{"formula": "4H-silicon carbide", "case": "complex of Be incorporated on the Si sublattice and vanadium incorporated on the Si sublattice, 4H polytype, charge -2, spin 1/2, on the hexagonal site of Si and the quasi-cubic site of Si, about Cs symmetry, nucleus: Si with 4 C at 1.85 to 1.89 Å, 2.96 Å from the atom with the most spin, mean of 2 alike", "xc": "r2SCAN on HSE06 geometries", "Voronoi spin population of the atom [electrons]": 0.008}
{"formula": "m-hafnium oxide", "case": "technetium replacing hafnium, charge -1, spin 1, about C1 symmetry, nucleus: Tc with 6 O at 2.00 to 2.23 Å, part of the defect and with the most spin", "xc": "DD-PBE0 on HSE06 geometries", "Voronoi spin population of the atom [electrons]": 1.690}